GeSeS [Pmmn] was studied in HSE06, where its computed band gap equals 0.88 eV.
Within r2SCAN+DMFT at 600 K with no U on the anions and a fixed double counting, paramagnetic, from the conductivity under 0.5 eV, CuMn2Te3 [Imm2] (double counting: fixed, bands: r2scan, kelvin: 600, wavelength: 5000) is found to have a plasma energy of the conductivity under 0.5 eV by DMFT of 2.36 eV.
Within phonons at Γ and the response to a field (r2SCAN), Se2S [P21/c] (temperature: 900, bands: hse06, carriers: electrons, doping: 19) is found to have a static permittivity, as AMSET was given it of 7.4 and a polar phonon's effective energy of 4 meV.
Li5Sr2Mg2O2F9 [P4mm] was studied in r²SCAN, where its formation energy equals -3.43 eV per atom.
Within HSE06, cristobalite-type BAsO4 is found to have a computed least direct gap of 7.30 eV and a computed band gap with spin-orbit coupling of 6.86 eV.
Re2BeB2 [P4/mbm] was studied in G0W0 from r2SCAN, where its lifetime of electrons at 2 eV by G0W0 equals 10.8 fs, its inelastic mean free path of electrons at 2 eV by G0W0 equals 3.9 nm, its inelastic mean free path of electrons at 5 eV by G0W0 equals 1.9 nm, its lifetime of holes at 2 eV by G0W0 equals 13.8 fs and its inelastic mean free path of holes at 2 eV by G0W0 equals 5.4 nm.
Within DD-RSH-CAM with spin-orbit coupling, ordered Na1.5Li1.5As [Cmce] is found to have a computed excess of the least direct gap over the band gap by DD-RSH-CAM of 0.00 eV.
AlB2-type TaB2 [P6/mmm] was studied in r²SCAN, where its root-mean-square Fermi velocity equals 9.96 10⁵ m/s, its plasma frequency along a equals 9.35 eV, its plasma frequency along b equals 9.35 eV and its plasma frequency along c equals 9.65 eV.
ScTi2Ge2N6 [R-3m] (spin-orbit: if heavy) was studied in phonons alone in r2SCAN, at 300 K, where its phonon-limited resistivity at 300 K in r2SCAN, with any correction for spin-orbit coupling equals 62.90 μΩ cm and its mean free path of electrons at 300 K in r2SCAN, with any correction for spin-orbit coupling equals 4.7 nm.
CaCo2MnO6 [Cm] (temperature: 300) was studied in HSE06, where its share of the heat-carrying phonons' scattering that is by four-phonon collisions at 300 K by the Boltzmann equation in HSE06 equals 5.0 % and its free path beyond which half of the heat is carried at 300 K by the Boltzmann equation in HSE06 equals 52.1 nm.
ZrNF [P21/c] was studied in r²SCAN, where its bulk modulus equals 162 GPa.
CsCrTiV2O8 [Cm] was studied in r2SCAN+U (remark: the magnetic order is undecided), where its largest atomic moment equals 2.39 μB, its magnetisation equals 0.38 T and its lead of parallel spins over the best other order equals 0.2 meV per magnetic atom.
Ba2Ni2Cu [P-3m1] (spin-orbit: if heavy) was studied in linear response in r2SCAN, where its electron-phonon coupling λ in r2SCAN, with any correction for spin-orbit coupling equals 0.21.
Ag3Au3Ta2Te8 [R3m] (temperature: 300) was studied in r2SCAN+rVV10, where its lattice thermal conductivity along c at 300 K by the Boltzmann equation in r2SCAN equals 1.48 W/(m K).
CuAl2O4 [I41/amd] was studied in Boltzmann equation in r2SCAN+U (remark: without scattering by spins), where its ratio of the lattice thermal conductivity in r2SCAN+U at 300 K in the best direction to that in the worst equals 1.1, its lattice thermal conductivity in r2SCAN+U at 300 K in the worst direction equals 5.99 W/(m K) and its mean lattice thermal conductivity at 300 K by the Boltzmann equation in r2SCAN+U equals 6.25 W/(m K).
Zn11Tl [I41/amd] was studied in r²SCAN, where its formation energy equals 0.03 eV per atom.